Calculated properties

Sr2GeS4 [Ama2, no. 40], start: r²SCAN by GW (G0W0 from r²SCAN) -> calculated band gap 4.46 eV
ErY3Ti4Si2O18 [P21, no. 4] by HSE06 hybrid DFT (remark: 4f levels left out) -> calculated minimum direct band gap 5.08 eV, calculated E_gap with SO coupling 5.08 eV